Simulation summary

Compound & Space group & Method & Electron effective mass [electron masses] \\
\hline
Bi$_3$SbSe$_6$ & Pm & SCAN+rVV10 & 0.13 \\
AlB$_5$Sb$_5$As & Pm & r²SCAN+D3(BJ) & 0.32 \\
Cd4S2SeTe & I-42m & r2SCAN meta-GGA & 0.12 \\
CuAgB$_2$O$_4$ & C2 & DFT-LDA & 0.84 \\